First-principles data

## hexagonal gallium nitride, manganese substituting for gallium paired with boron substituting for gallium, charge +1, spin 3/2, about C1 symmetry, nucleus: Ga with 4 N at 1.93 to 2.01 Å, 3.24 Å from the atom with the most spin
HSE results
remark: the isotropic part lacks core polarization
gallium-69 contact hyperfine constant: 21.6 MHz
dipolar hyperfine coupling T(⁶⁹Ga) (A∥ = A_iso + 2T): 1.50 MHz